Computed values

Ga2AlTe3 (space group C2/m) by r2SCAN and r2SCAN+rVV10 -> electronic permittivity 7.98, ionic permittivity 1.96, refractive index 2.82, birefringence 0.384, reflectance below the gap 0.228, electronic polarisability 30.9 Å³ per formula unit
clathrate-I Si by r2SCAN -> electronic permittivity 9.54, ionic permittivity 0.01, refractive index 3.09, birefringence 0.000, reflectance below the gap 0.261, electronic polarisability 4.06 Å³ per formula unit; vs measured: Si (Fd-3m): electronic permittivity 11.695 (intrinsic, long-wavelength limit of measured n squared, free-carrier contribution excluded, refractive index extrapolation), refractive index 3.44 (infrared)
CaC2O2N2 (space group R3c) by HSE06 -> electronic permittivity 3.04, refractive index 1.74, birefringence 0.292, reflectance below the gap 0.073, electronic polarisability 7.42 Å³ per formula unit
AgInP2Se6 (space group P-31c) by HSE06 -> electronic permittivity 7.30, refractive index 2.70, birefringence 0.504, reflectance below the gap 0.211, electronic polarisability 39.6 Å³ per formula unit